{"formula": "rutile MgF2", "sg": "P42/mnm", "case": "interstitial N", "xc": "HSE06", "remark": "this charge state isn't settled", "shortest N–F separation, defect charge +3 [Å]": 1.35, "shortest N–F separation, defect charge +2 [Å]": 1.35, "shortest N–F separation, defect charge +1 [Å]": 1.33, "shortest N–F separation, defect charge 0 [Å]": 1.44, "shortest N–F separation, defect charge -1 [Å]": 1.56, "shortest N–Mg separation, defect charge -3 [Å]": 2.03}
{"formula": "alpha-aluminium fluoride", "case": "N interstitial defect (N_i)", "xc": "HSE06", "remark": "the guest may have taken a host atom's site", "shortest N–F separation, defect charge +3 [Å]": 1.37, "shortest N–Al separation, defect charge -3 [Å]": 1.78}